Calculated properties

When Rb2HfSeS2 in No. 63 is calculated with r2SCAN+rVV10, the energy separation between the two highest valence bands is 0.26 eV. When ScVSbO6 in No. 15 is calculated with r2SCAN+U, the magnetic moment per atom is 0.11 μ_B/atom. When Pd3PtAl3Ge in R3 is calculated with r2SCAN meta-GGA, the Ge 4s electron count per atom (filled states) is 1.3, the Ge 4s-band center vs. EF (occupied states) is -9.74 eV, the Ge 4p electron count per atom (filled states) is 2.8 and the Ge 4p-band center vs. EF (occupied states) is -4.88 eV. We ran r2SCAN meta-GGA on La2Ni3Ga6 in No. 189 and found that its ⟨V_Bader⟩(La) is 21.6 Å^3, its ⟨V_Bader⟩(Ni) is 16.9 Å^3 and its ⟨V_Bader⟩(Ga) is 17.9 Å^3. We ran r2SCAN meta-GGA on Sc5CP2 in No. 55 and found that its absorption cross section per unit volume of a small sphere in water from 400 to 700 nm is 14 μm²/μm³ and its absorption cross section per unit volume of a small sphere in water from 700 to 1350 nm is 9.1 μm²/μm³. When CrPdPt4 in No. 47 is calculated with r2SCAN meta-GGA, the Cr 3d electron count per atom (filled states) is 4.9, the Cr 3d-band center vs. EF (occupied states) is -2.13 eV, the Pd 4d electron count per atom (filled states) is 9.2, the Pd 4d-band center vs. EF (occupied states) is -2.87 eV, the Pt 5d electron count per atom (filled states) is 8.9 and the Pt 5d-band center vs. EF (occupied states) is -3.42 eV. We ran r2SCAN+U on Mn(SO4)2 in R3 and found that its formation enthalpy is -1.47 eV/atom. We ran r2SCAN meta-GGA on NbNi4Ir in No. 216 and found that its log-log slope of magnetic moment versus volume is 1.73 and its K is 261 GPa. When La2NbPt3Ge4 in No. 115 is calculated with r2SCAN meta-GGA, the modulus of the Nb atomic spin moment with SO coupling is 0.15 μ_B. When Y8PtIn3 in No. 186 is calculated with r2SCAN meta-GGA, the Vzz at the In nucleus is -5.58 ×10²¹ V/m², the EFG asymmetry (In) is 0.88, the size of the In NMR quadrupolar coupling CQ is 104 MHz and the highest nuclear quadrupole resonance frequency of indium is 16.2 MHz. We ran r2SCAN meta-GGA on Ru5Ga6 in Immm and found that its absorption cross section per unit volume of a small sphere in water from 400 to 700 nm is 19 μm²/μm³ and its absorption cross section per unit volume of a small sphere in water from 700 to 1350 nm is 6.0 μm²/μm³. We ran r2SCAN meta-GGA on La3PtGa3 in No. 44 and found that its magnetic moment per atom is 0.06 μ_B/atom. We ran HSE06 hybrid DFT on C13H8Br3CuN2O in No. 7 and found that its theoretical Eg^dir is 2.62 eV and its theoretical E_gap with SO coupling is 2.59 eV. We ran r2SCAN meta-GGA on TiFe2Pd8 in No. 12 and found that its Ti 3d partial density of states at the Fermi level per eV per Ti atom is 0.83, its Fe 3d partial density of states at the Fermi level per eV per Fe atom is 0.73 and its Pd 4d partial density of states at the Fermi level per eV per Pd atom is 0.26. When the 193Ir Mössbauer spectrum of Re6IrPd in P-6m2 is calculated with r2SCAN meta-GGA, the Ir isomer shift relative to Ir metal is 0.71 mm/s. We ran r2SCAN meta-GGA on Ca2Rh5B4 in No. 69 and found that its mean Bader effective charge QB of Ca is 1.42 e, its mean Bader effective charge QB of Rh is -0.49 e and its mean Bader effective charge QB of B is -0.10 e.